Computed values

ωB97X-D3(BJ) predicts that the gas-phase ligand exchange HfI4 + GeH4 → HfHI3 + GeH3I has a new Hf–H bond length in the first product of 1.82 angstrom, a MBO of the newly formed Hf–H bond in product 1 of 0.99, a q_Hirshfeld(Hf) in product 1 of 0.46 e, a Ge-I distance (new bond, second product) of 2.49 angstrom, a Mayer's bond order for the new germanium-iodine bond in the second-listed product of 1.04 and a Ge Hirshfeld charge (product 2) of 0.27 e.